First-principles data

PBE0-D3(BJ)//ωB97X-D3(BJ) gives the gas-phase electron-impact dissociative ionization e + Ta(SiH$_{3}$)F$_{4}$ → Ta(SiH$_{3}$)F$_{3}$⁺ + F + 2e (remark: not checked against measurements) a thermodynamic threshold energy at 0 K of 13.08 eV.
CCSD(T)//ωB97X-D3(BJ) predicts that the Cl-loss channel forming WH$_{2}$Cl$_{3}$⁻ in DEA to gaseous WH$_{2}$Cl$_{4}$ (remark: not checked against measurements) has a thermodynamic threshold energy at 0 K of 0.37 eV.
ωB97M-V//ωB97X-D3(BJ) gives the gas-phase reaction e + HfOF$_{2}$ → HfF$_{2}$ + O⁺ + 2e (remark: not checked against measurements; the spin-orbit correction may lower a closed shell slightly too much) a thermodynamic threshold energy at 0 K of 20.51 eV.
CCSD(T)//ωB97X-D3(BJ) gives the gas-phase dissociative electron attachment e⁻ + Si(iBu)F2 → SiF2 + iBu⁻ (remark: not checked against measurements) a thermodynamic threshold energy at 0 K of 1.52 eV.